First-principles data

HfZrO<sub>4</sub> (HZO) [Pc, monoclinic], interstitial N atom (N<sub>i</sub>), spin magnetic moments of 1 and 0 μB in charge states +4 and +3, respectively, metastable in charge state +3 | HSE06 hybrid DFT (remark: one charge is never the lowest (negative U); an unsure charge correction; the host also self-traps holes; such energies were too low in their lab check) | vertical photoionization energy (hole release from charge +4) 2.58 eV
ZnO (zinc oxide), Sb substitutional on Zn (Sb<sub>Zn</sub>), spin magnetic moments of 0 and 1 μB in charge states +3 and +2, respectively, metastable in charge state +2 | HISS (remark: one charge is never the lowest (negative U); such values missed their lab check) | vertical photoionization energy (electron release from charge +2) 2.20 eV | vertical emission energy if radiative (hole capture at charge +2) 1.27 eV
BN [F-43m], vacancy of N, net spin 1 μB at charge 0 and 0 μB at charge -1 | r2SCAN meta-GGA (remark: a lower electronic state was found; such energies were too low in their lab check) | vertical photoionization energy (electron release from charge -1) 2.57 eV | vertical emission energy if radiative (hole capture at charge -1) 2.43 eV
bixbyite In2O3 [Ia-3], Ag on In's site, on the In site with 6 O neighbours at a mean 2.19 Å, net spin 0 μB at charge 0 and 1 μB at charge -1 | HSE06 hybrid DFT (remark: such energies were too low in their lab check) | vertical photoionization energy (electron release from charge -1) 1.65 eV
monoclinic hafnia [P2<sub>1</sub>/c, monoclinic], Nb substitutional on Hf paired with a Si substitutional on Hf (Nb<sub>Hf</sub>–Si<sub>Hf</sub>), spin magnetic moments of 1 and 2 μB in charge states 0 and -1, respectively, metastable in charge state -1 | HISS (remark: such values missed their lab check) | vertical photoionization energy (electron release from charge -1) 2.02 eV
sinoite (disilicon dinitride oxide), Ge substitutional on Si (Ge<sub>Si</sub>), spin-polarized, total moment 0 μB at charge state 0 and 1 μB at charge state -1 | HISS (remark: one charge is never the lowest (negative U); such values missed their lab check) | vertical photoionization energy (electron release from charge -1) 3.14 eV | vertical emission energy if radiative (hole capture at charge -1) 4.29 eV
quartz (silica) [P3<sub>2</sub>21, trigonal], Hf substitutional on Si paired with an interstitial Na atom (Hf<sub>Si</sub>–Na<sub>i</sub>), spin-polarized, total moment 0 μB at charge state +1 and 1 μB at charge state 0 | r2SCAN meta-GGA (remark: one charge is never the lowest (negative U); such energies were too low in their lab check) | vertical photoionization energy (electron release from charge 0) 2.29 eV | vertical emission energy if radiative (hole capture at charge 0) 4.32 eV
AlN (aluminum nitride), S substitutional on N (S<sub>N</sub>), spin-polarized, total moment 0 μB at charge state +1 and 1 μB at charge state 0 | DD-r2SCAN (remark: such values missed their lab check) | vertical photoionization energy (electron release from charge 0) 2.36 eV | vertical emission energy if radiative (hole capture at charge 0) 4.29 eV